Simulation summary

When the neutral Li vacancy (V(Li)) in RbLiCdS₂ (rubidium lithium cadmium sulfide) [I4̄m2, No. 119] (vs. pure elements, 25 atoms/cell) is calculated with r2SCAN+D3(BJ), the defect formation energy is 3.34 eV. We ran PET-OMAD-S (machine-learned potential) on the (100) facet of Pd-In compound PdIn [C2/m, No. 12] (6.6 Å thick) and found that its specific surface energy is 1.47 J/m². When LuScV2O8 [I-4] is calculated with PET-OMat-S (machine-learned potential), the K0 is 151 GPa. When VTiNb₂S₂O₆ [Amm2, No. 38] is calculated with AM05, the magnetization M is 0.17 Bohr magnetons per atom. When the (001) facet of InCrO₃ (indium chromium oxide) [Pnma, No. 62] (10.3 Å thick) is calculated with r2SCAN+rVV10 (remark: not the ground state), the maximum local spin moment is 2.544 Bohr magnetons. When the (010) facet of Rb₂NaMnO₄ (rubidium sodium manganese oxide) [P2₁/m, No. 11] (8.9 Å thick) is calculated with r2SCAN+rVV10 (remark: doubtful: it includes the strain energy of another functional's geometry), the specific surface energy is 0.53 J/m². We ran BLYP on Rb substituting for Ba in Ruddlesden-Popper Ba2ZrO4 [I4/mmm] (1 in 10) and found that its net spin magnetisation per cell is 0.969 Bohr magnetons and its maximum local spin moment is 0.087 Bohr magnetons. We ran HSE03 on the (010) facet of CaCu₂GaGe (calcium copper gallium germanide) [Imm2, No. 44] (12.2 Å thick) and found that its density of electronic states g(E) within roughly 0.2 eV on either side of the Fermi level is 0.409 states/eV per atom. When YLaSiO₅ [Pc, No. 7] is calculated with DFT-r2SCAN, the formation enthalpy is -3.61 eV/atom. We ran SG4 on BaAgF₆ (barium silver fluoride) [C2/m, No. 12] and found that its density of electronic states g(E) within roughly 0.4 eV on either side of the Fermi level is 0.433 states/eV per atom. We ran rSCAN on CsNa₂AgO₂ (cesium sodium silver oxide) [Fmmm, No. 69] and found that its theoretical VBM–CBM gap is 2.27 eV. When ordered SrHf₀.₅Ti₀.₅O₃ [C2/m, No. 12] is calculated with DFT-HSE06, the unit-cell edge length a is 9.760 Å, the lattice parameter b is 5.647 Å and the c is 5.668 Å.